First-principles data

formula  space group  method  remark  formation energy per atom [eV/atom]
intermetallic TiW$_3$  P4/mmm  RPA@r²SCAN  -  0.01
Mo2SiGe3  Amm2  r²SCAN-L  -  -0.09
aluminum titanium oxide Al$_4$TiO$_8$  C2/m  PBEsol  -  -3.07
Zn4Pd2GaAl  P-6m2  AM05  doubtful: it includes the strain energy of another functional's geometry  -0.32